DFT results

HSE06 gives a (110) film of MgY2Au (~8 Å thick, outermost Au replaced by Hg) a calculated electronic band gap of 0.00 eV.

r²SCAN+SOC gives SrHN in I4mm a direction-averaged hole mass mh (harmonic mean) of 0.902 m₀.

r2SCAN gives an Al-for-Pt substitution (Al_Pt) (next to 12 Pt) in Pt7Pd in Fm-3m (1 of 28 replaced) a lattice constant a of 7.856 Å, a doped-site bond distance d_avg, averaged over the 12 nearest neighbours of 2.729 Å and a ΔV_atom/V_atom of -0.449 %.

r2SCAN predicts that a neutral Pd monovacancy (V_Pd) in BaPtPd2 in C2/m (36 atoms/cell) has an average outward displacement of the defect's nearest neighbors of -0.049 Å and a maximum host-atom displacement Δr_max of 0.286 Å.

rev-vdW-DF2 gives TaW2Mo2Si10 in I4/mmm a D(E) averaged from about 0.4 eV below to about 0.4 eV above EF of 0.181 states/eV per atom.

HSEsol predicts that the (110) surface of Ag4CuAl3 in P2/m (4.9 Å film) has a calculated electronic band gap of 0.00 eV.

r²SCAN+SOC gives La2Zn5Sn in P21/m a D(E) averaged from about 0.4 eV below to about 0.4 eV above EF of 0.439 states/eV per atom.

WC predicts that the (0001) surface of Ta2Mo3 in R-3m (18.5 Å film) (remark: doubtful: it includes the strain energy of another functional's geometry) has a specific surface energy of 3.66 J/m2.